DFT results

Experiment gives BaF4Mg (orthorhombic, Cmc21) a shear modulus of 33.18 GPa (293 K, Hill average of measured single-crystal constants, ultrasonic pulse). At the r²SCAN level, monoclinic BaF4Mg (space group C2/c) shows a shear modulus of 26 GPa and a Young's modulus of 70 GPa.